{"formula": "diindium pentatelluride", "sg": "I4/m", "xc": "r2SCAN+SOC", "band gap E_g including spin-orbit coupling (r2SCAN) [eV]": 1.16}
{"formula": "BaGa2TiO6", "sg": "C2/c", "xc": "r2SCAN+SOC", "band gap E_g including spin-orbit coupling (r2SCAN) [eV]": 3.63}
{"formula": "AcGaS3", "sg": "C2/m", "xc": "r2SCAN+SOC", "band gap E_g including spin-orbit coupling (r2SCAN) [eV]": 2.26}
{"formula": "SrAu2(SO4)4", "sg": "C2/c", "xc": "r2SCAN+SOC", "band gap E_g including spin-orbit coupling (r2SCAN) [eV]": 2.27}